Calculated properties

Q: What does a mean-field microkinetic model on rev-vdW-DF2 (worse than guessing on published processes) give for Ni thermal ALD on the Ni(111) surface with alternating Ni(dmap)2 and SiH4 pulses, Ni(dmap)2 first (doses: 10 Pa for 2 s then 100 Pa for 10 s, with 5 s purges, dmap: 1-dimethylamino-2-propoxide) (remark: this model missed its lab check; may miss an oxide, with no Hubbard U; the model has no sink for the precursor's carbon, so any that stays limits growth; no growth of Ni, with solid Si favoured; that may be false, as this functional puts deposition too far uphill; the precursor alone deposits more if its residues can form a compound; not yet steady)?
A: The net Ni loading per cycle at T = 200 °C is 0.062 atoms/nm².